Computed values

## Pt2Ir, film with its surfaces parallel to the (10-10) planes, t_film ≈ 12 Å, surface ∥ parent {211}_cubic
r2SCAN results
density of states within about 0.2 eV of the Fermi level: 1.411 states/eV per atom

## Cu2CdO3 (Pmmn, orthorhombic)
r2SCAN results
energy of formation: -0.88 eV per atom

## WCr2MnO8 (Cmmm, orthorhombic)
r2SCAN results
lattice constant a: 6.367 Å
lattice constant b: 6.468 Å
lattice constant c: 5.918 Å
density: 6.415 g/cm³
mean distance to the nearest neighbour: 1.918 Å
mean distance from Cr to its 6 nearest neighbours: 1.962 Å

## Hf2Si, film with its surfaces parallel to the (10-10) planes, ~12 Å thick
r2SCAN results
density of states within about 0.2 eV of the Fermi level: 0.643 states/eV per atom

## BiInMg (F-43m, cubic), (110) face, 12.4 Å thin film
PBEsol results
work function: 3.91 eV

## In5Ga3Te8 (I4/mmm), neutral Te-on-Ga antisite (site 1 of 2), 32-atom cell
PBEsol results
density of states within about 0.4 eV of the Fermi level: 0.396 states/eV per atom

## Cs2AcBiTe4 (P2/m)
revPBE0 results
calculated band gap: 2.74 eV

## Al18Ni3Ti2Ta (C2, monoclinic)
HSE06 results
calculated band gap: 0.00 eV

## GaAlBAs3 (Imm2), neutral Al-on-Ga antisite, 54-atom cell, from the pure elements
HSE06 results
remark: doubtful: it includes the strain energy of another functional's geometry
defect formation energy: -0.26 eV

## SnSeTe (C2/m), (110) surface, 7.6 Å film
r2SCAN results
remark: doubtful: it includes the strain energy of another functional's geometry
surface energy: 0.27 J/m²

## HgBa2Sb2 (Cmc21, orthorhombic)
r2SCAN results
energy of formation: -1.02 eV per atom

## PtRu3 (P63/mmc, hexagonal), Cu_Ru defect, substitution level 1/18
r2SCAN results
lattice constant a: 5.439 Å
lattice constant c: 4.329 Å
mean distance from the doped site to its 12 nearest neighbours: 2.699 Å
change in volume per atom: -0.355 %

## FeMnSi (P3m1, trigonal)
LDA results
remark: not the ground state; doubtful: the moment doesn't fit the electron count, so bands are partly filled on this k-mesh
largest spin moment on one atom: 2.123 μB

## AlPt6Mg (P4/mmm, tetragonal), neutral V_Al defect, 32-atom simulation cell
HSE06 results
density of states within about 0.4 eV of the Fermi level: 0.587 states/eV per atom

## AlPtW (I-4m2, tetragonal), neutral V_W defect (next to 6 Al, 4 Pt and 2 W), relative to the pure elements, supercell of 24 atoms
HSE06 results
remark: doubtful: it includes the strain energy of another functional's geometry
defect formation energy: 1.31 eV

## ordered CdS0.5Se0.5 (Pmmn, orthorhombic)
PBEsol results
density of states within about 0.2 eV of the Fermi level: 0.213 states/eV per atom

## α-quartz SiO2 (P3221), Au substituting for Si, 16.7% Au
PBEsol results
net spin moment of the cell: 1 μB
largest spin moment on one atom: 0.215 μB

## AlHf6N (R-3, rhombohedral), (11-20) face, 4.1 Å thin film
mBEEF results
remark: doubtful: it includes the strain energy of another functional's geometry
surface energy: 1.99 J/m²

## L12 Ir3Nb, Na_Ir defect, substitution level 1/24
r2SCAN results
density of states within about 0.4 eV of the Fermi level: 0.445 states/eV per atom

## LuLi2KSb2 (P-3m1, trigonal), (11-20) face, 6.9 Å thin film
HSEsol results
electron affinity: 2.50 eV

## BiSnAu2 (Pmmn, orthorhombic), (100) face, 6.6 Å thin film
r²SCAN+SOC results
density of states within about 0.2 eV of the Fermi level: 0.567 states/eV per atom

## Mg2GeSe4 (I-42m, tetragonal)
r2SCAN results
remark: doubtful
hole mass (harmonic mean over directions): 1.375 m_e

## PdLaMg2 (Cmcm, orthorhombic), (010) face, 10.4 Å thin film
r2SCAN results
density of states within about 0.2 eV of the Fermi level: 0.739 states/eV per atom

## Al5ScAs5Se (P1, triclinic)
HISS results
volume: 18.6 Å³ per atom